First-principles data

Compound	System	Theory	Remark	Result
amorphous In2O3	In atom (bonded to 5 O and 1 H; to 5 O without the defect; 1.98 Å from the defect) at an O vacancy holding one H (charge +1; as H on metal; the missing O was bonded to 4 In; nearest metals In at 2.3 Å, In at 2.4 Å, In at 2.5 Å, In at 2.6 Å and In at 3.5 Å)	r²SCAN	such values missed their lab check, which had only other elements; a learned potential made the glass	¹¹⁵In C_Q -264 MHz; η<sub>Q</sub> 0.47
SiO<sub>2</sub>(101) (α-cristobalite, 4.9 single silanols/nm²)	band of the Si-O stretch of OH bonded to Si (mixed with the bend of OH bonded to Si; motion of the slab's own bonds; 8 modes per cell) at the reacting site after the step O-SiMe3* + AlCl3 → O-AlCl2* + SiMe3Cl (earlier: SiMe3(NMe2) binds at O-H and loses NMe2 as HNMe2), 1.6 nm² cell	rev-vdW-DF2	the product may have lower forms	mean length of the bonds involved in the stretch 1.640 Å
(0001) face of beta-Si<sub>3</sub>N<sub>4</sub> carrying 6.0 NH<sub>2</sub> sites and 6.0 NH sites per nm²	band of the symmetric N-H stretch of hydrogen-bonded NH2 bonded to Si (one mode per cell) at the reacting site after the step N-H* + Si(nPr)(OMe)3 → N-Si(nPr)(OMe)2* + MeOH, 1.5 nm² cell	rev-vdW-DF2	the product may have lower forms	mean length of the bonds involved in the stretch 1.024 Å
beta-Ga<sub>2</sub>O<sub>3</sub>(010) bearing 5.8 terminal OH/nm² and 5.8 bridging OH/nm²	etch step *Ga + *OH + HF(g) + NH3(g) → *Ga-F + H2O(g) + NH3(g) (HF turning OH into H2O, with NH3 as the proton's relay), 1.37 nm² cell	r2SCAN+rVV10	not checked against measurements; a barrierless path may exist; a better way to the gas may need less; a higher saddle may lie on the way; no saddle was found	energy barrier measured from the path's initial state 2.41 eV; ΔE<sub>overall</sub> (maximum of later-state minus earlier-state energy, incl. desorption) 2.41 eV